DFT results

the gas-phase dissociative ionization e⁻ + c-C5F10 → C5F9 (SMILES F[C]1C(F)(F)C(F)(F)C(F)(F)C1(F)F) + F⁺ + 2 e⁻ (parent molecule: decafluorocyclopentane) was studied in r2SCAN-D4//ωB97X-D3(BJ), where its 0 K thermochemical limit for the reaction equals 22.13 eV.
the reaction Si(CH3)3(N(CH3)2)* → Si(CH3)2(N(CH3)2)* + CH3* on Mo(110) was studied in RPBE//rev-vdW-DF2, where its E<sub>a</sub>,app (from the gas-phase reactant) equals 1.30 eV.
The reaction Zr(NMe2)3* + F* + HNMe2(g) → Zr(NMe2)4* + HF(g) at a top Zr atom (originally bonded to already come out onto the surface, 6.4 Å from its site, and has 6 F) on fluorinated m-ZrO<sub>2</sub>(-111) with 18.0 F/nm² (in a rebuilt form of the surface, 1.33 nm² cell) was studied in HSE06-D3(BJ)//r2SCAN+rVV10 (remark: not checked against measurements; a state may be metastable; includes a rearrangement of the surface; the surface has many rebuilt forms, and lower ones may exist; the surface is metastable, as it has a lower form), where its ΔE<sub>uptake</sub> of the ligand equals 0.79 eV.
Within r2SCAN ΔSCF on r2SCAN+rVV10 geometries, a surface O atom (bonded to 3 Hf; 3.9 Å below the adsorbate-free surface's top heavy atom) beside intact adsorbed Si(OEt)4 on amorphous HfO2 with 6.7 OH per nm² (coverage 0.84 per nm²) (remark: its lab check passed, but had no case like this; one small patch, and a learned potential made the glass; a bond of the surface opens) is found to have a BE(O 1s) relative to E<sub>vac</sub> of the surface prior to adsorption (single-line experimental calibration) of 534.11 eV, an O 1s CLS relative to the substrate component of -0.24 eV, an O 1s BE shift from the substrate line (initial-state part only) of -0.33 eV and a ΔBE_final(O 1s) vs. substrate peak of 0.09 eV.